HSE06 ΔSCF on r2SCAN+rVV10 geometries gives a C atom (in a molecule with no bond to the surface; bonded to 2 H, N and C; one of 4 alike) of intact adsorbed Zr(NEtMe)4 on amorphous SiO2 with a surface OH density of 4.1 nm⁻² (coverage = 0.69/nm2) (remark: its lab check passed, but had no case like this; one small patch, and a learned potential made the glass; the surface is metastable, as it has a lower form; at best metastable, as a reacted form is lower) a BE(C 1s) relative to E_vac of the surface prior to adsorption (single-line experimental calibration) of 290.96 eV.